| formula | symmetry | case | lab value | functional | remark | result |
|---|---|---|---|---|---|---|
| Ba2N8Si5(101) slab | Pmn21 | - | - | r²SCAN | perhaps lowered by a distortion | surface energy γ 1.8 J/m^2 |
| ZrO2 | I4/m | (100) surface | ZrO2 (amorphous): mean surface energy 0.7 J/m² (surface enthalpy, derived from experimental data) | r²SCAN | - | surface energy γ 0.8 J/m^2 |
| CrGa2ScSe6 | Cm | - | - | r²SCAN+rVV10 | - | ρ 4.98 g/cm³; energy above the lowest-energy combination of other phases 56 meV per atom; cohesive energy 4.03 eV atom⁻¹ |
| Co3In2RhZr2 | Pn-3m | - | - | r²SCAN | - | atomic volume 16 Å³/atom |
| wurtzite-derived beryllium silicon nitride | - | - | - | r²SCAN | - | enthalpy of formation -1.4 eV atom⁻¹ |
| Li2VMo3N6 | P6322 | (11-24) surface | - | r²SCAN | - | surface energy γ 2.5 J/m^2 |
| Y2BeSi2 | Pmm2 | - | - | r²SCAN | - | ρ 4.19 g/cm³; energy above the lowest-energy combination of other phases 16 meV per atom; cohesive energy 5.05 eV atom⁻¹; Fermi-level density of states 0.39 per eV per atom |
| Sc2Te2S | Fdd2 | - | - | r²SCAN+rVV10 | - | magnetization M 0.0 Bohr magnetons per atom |